First-principles data

formula, space group, theory, result, experiment
tetragonal N5Ti3, P4/mmm, r2SCAN, modulus of elasticity in shear 102 GPa; E-modulus 263 GPa, -
tetragonal Be2S20Si9 (1 1 1) surface, P-42m, r2SCAN, E_surf 0.2 J m⁻², -
wurtzite-derived beta-copper(I) gallium oxide, -, r2SCAN+U, D_calc 5.79 g cm⁻³; signed distance to the hull of all other phases (positive above) 128 meV atom⁻¹, CuGaO2 (R-3m): density = 6.034 g/cm³ (X-ray)
hexagonal Mg2O8W3, P6_3mc, HSE06, ΔE_f -2.3 eV/atom, -